cubic K2NiO2 in Pa-3, No. 205 was studied in r²SCAN+U (remark: the magnetic order is undecided), where its net magnetic moment equals 0.4 μB per atom.

Within DFT-r2SCAN, the (001) surface of KAu2Tl in Pmma is found to have a surface energy of 0.2 J/m².

Mg7TiNbO6N3 in P3m1 was studied in DFT-r2SCAN, where its width of the clear window above the lowest plasmon equals 0.00 eV, its width of the hyperbolic range of photon energy equals 0.87 eV, its chroma C* equals 26, its lightness L* equals 51, its redness a* equals -9 and its yellowness b* equals 24.

AgZn2InS4 in I-4 (wavelength: 405, thickness: 500, diameter: 20, bias: 1.2, gap: HSE06, bands: semilocal) was studied in HSE06, with r²SCAN's spin-orbit correction, where its calculated band gap in the photodiode equals 2.09 eV.